Calculated properties

Compound & Space group & Case & Method & log10 of the H tracer diffusion coefficient (or its upper bound) at 400 K with 2% H vacancies, from MD with a DFT-corrected potential [cm²/s] & Base-10 logarithm of the hydrogen ion conductivity (or its upper limit) at 400 K with 2% vacancies on the hydrogen sublattice from molecular dynamics using a DFT-corrected interatomic potential [S/cm] & Arrhenius barrier E_act for H diffusion at a vacancy fraction of 2% on H sites, by MD with a DFT-corrected force field [eV] \\
\hline
CsAgH2 & Fd-3m & element: H, temperature: 400, vacancies: 2 & PET-MAD corrected by r2SCAN, by classical dynamics & -6.99 & -1.74 & 0.24 \\